1. Hf0.5Zr0.5O2 on SiO2/Si(001), O atom (bonded to 1 Zr at 2.01 Å and 2 Hf at 2.05 to 2.21 Å; 4.6 Å into the amorphous Hf0.5Zr0.5O2 from the SiO2/Hf0.5Zr0.5O2 interface nearest the channel's upper face) in a stack: HSE06 (remark: one small model of the interface) O IAO charge (ground state) -0.75 e
2. Al-doped HfO2/SiO2/Si(001), O atom (bonded to 1 Si at 1.60 Å and 1 Al at 1.80 Å with an angle of 141°; 0.7 Å into the amorphous HfO2 from the SiO2/HfO2 interface nearest the channel's upper face) in a stack: HSE06 (remark: one small model of the interface) O IAO charge (ground state) -0.94 e
3. ZrO2 on SiO2/Si(001), O atom (bonded to 1 Si at 1.57 Å and 1 Zr at 2.01 Å with an angle of 125°; 0.2 Å into the amorphous ZrO2 from the SiO2/ZrO2 interface nearest the channel's upper face) in a stack: HSE06 (remark: one small model of the interface) O IAO charge (ground state) -0.86 e
4. SiO2 on (001) silicon (model 3), O atom (bonded to 2 Si at 1.60 Å with an angle of 162°; 3.2 Å from the defect's centre; 2.2 Å into the amorphous SiO2 from the interface) at a Si dangling bond (backed by three Si) with added F (charge 0; 0.1 Å into the Si from the interface) in a stack: HSE06 (remark: one small model of the interface) O IAO charge (ground state) -0.92 e
5. Si3N4 layer on the (001) surface of silicon, added O atom (bonded to 2 Si at 1.61 to 1.64 Å with an angle of 127°; 0.6 Å into the amorphous Si3N4 from the interface) at an N dangling bond (backed by two Si) with O in place of the N (charge 0; 0.6 Å into the amorphous Si3N4 from the interface) in a stack: HSE06 (remark: one small model of the interface) O IAO charge (ground state) -0.89 e
6. orthorhombic Hf0.5Zr0.5O2(100) slab supported on non-crystalline SiO2, O atom (bonded to 1 Si at 1.61 Å, 1 Zr at 2.07 Å and 1 Hf at 2.46 Å; 0.5 Å from the defect's centre; 0.1 Å into the orthorhombic Hf0.5Zr0.5O2 from the interface) at an O vacancy (charge +2; 0.3 Å into the orthorhombic Hf0.5Zr0.5O2 from the interface) in a stack: HSE06 (remark: one small model of the interface; the alloy is an ordered stand-in; includes a wider rearrangement of the stack; atoms move off their sites; the defect has rebonded away from its first site) O IAO charge (ground state) -0.87 e
7. HfO2 layer on the (001) surface of germanium, O atom (bonded to 1 Ge at 1.74 Å and 2 Hf at 2.18 to 2.20 Å; 1.1 Å into the amorphous HfO2 from the interface) in a stack: HSE06 (remark: one small model of the interface) O IAO charge (ground state) -0.80 e
8. Si2N2O layer on the (001) surface of silicon, O atom (bonded to 2 Si at 1.63 to 1.65 Å with an angle of 110°; 3.6 Å into the amorphous Si2N2O from the interface) in a stack: HSE06 (remark: one small model of the interface) O IAO charge (ground state) -0.92 e
9. SiO2/Si0.75Ge0.25(001) strained to Si, O atom (bonded to 2 Si at 1.61 to 1.68 Å with an angle of 150°; 2.5 Å from the defect's centre; 0.1 Å into the Si0.75Ge0.25 from the interface) at interstitial H (charge +1; 1.0 Å into the Si0.75Ge0.25 from the interface) in a stack: HSE06 (remark: one small model of the interface; the alloy is an ordered stand-in) O IAO charge (ground state) -0.87 e
10. HfO2 on the In-terminated (001) face of InAs, O atom (bonded to 1 Hf at 2.00 Å and 2 In at 2.18 to 2.29 Å; 0.3 Å into the InAs from the interface) in a stack: HSE06 (remark: one small model of the interface) O IAO charge (ground state) -0.82 e
11. SiO2 on the polar faces of 4H-SiC (model 3), O atom (bonded to 2 Si at 1.62 to 1.63 Å with an angle of 125°; 5.0 Å into the amorphous SiO2 from the interface at the Si face (0001) of 4H-SiC) in a stack: HSE06 (remark: one small model of the interface) O IAO charge (ground state) -0.93 e
12. amorphous SiO2 on rutile SnO2(101), O atom (bonded to 3 Sn at 1.98 to 2.05 Å; 0.9 Å into the rutile SnO2 from the interface) in a stack: HSE06 (remark: one small model of the interface) O IAO charge (ground state) -0.89 e